We ran DFT (r2SCAN) on Be3HgTe4 (#215) (biaxial ε_∥ = +1.5%, (110) plane) and found that its strain-induced change in total energy is 3.830 meV atom⁻¹ and its half-trace of the in-plane stress tensor (compression negative) is 1.575 GPa.
We ran GFN1-xTB (tight binding) on Be4Se3O (#215) (under uniaxial strain of +2% in the [110] direction, other dimensions fixed) and found that its strain-induced change in total energy is 3.121 meV atom⁻¹ and its stress along the uniaxial loading direction (positive for tension) is 3.264 GPa.
We ran SevenNet-0 (machine-learned potential) on Ca3As2P (#189) (under uniaxial strain of +1.5% in the [0001] direction, other dimensions fixed) and found that its strain-induced change in total energy is 1.294 meV atom⁻¹ and its stress along the uniaxial loading direction (positive for tension) is 1.044 GPa.
When HgZn2CdSSe3 (#8) (biaxial ε_∥ = -1.5%, (001) plane) is calculated with BEEF-vdW, the strain-induced change in total energy is 2.743 meV atom⁻¹ and the half-trace of the in-plane stress tensor (compression negative) is -1.009 GPa.
When YScIn2N4 (P2/m) (+1.2% biaxial strain in the (001) plane) is calculated with PET-OMat-S+D3(BJ) (machine-learned potential), the strain-induced change in total energy is 4.159 meV atom⁻¹ and the half-trace of the in-plane stress tensor (compression negative) is 4.280 GPa.
When Ba2LaNbO6 (I4/m) (+0.8% uniaxial strain along [100]) is calculated with PET-OMAD-S (machine-learned potential), the strain-induced change in total energy is 0.249 meV atom⁻¹ and the stress along the uniaxial loading direction (positive for tension) is 0.640 GPa.
We ran GFN1-xTB (tight binding) on ordered Si0.5Ge0.25Sn0.25 (#8) (-1% uniaxial strain parallel to [010]) and found that its strain-induced change in total energy is 0.475 meV atom⁻¹ and its stress along the uniaxial loading direction (positive for tension) is -0.721 GPa.
When Pb3SnSeTe3 (P4/mmm) (+1% biaxial strain in the (001) plane) is calculated with DFT (LDA), the strain-induced change in total energy is 2.808 meV atom⁻¹ and the half-trace of the in-plane stress tensor (compression negative) is 1.431 GPa.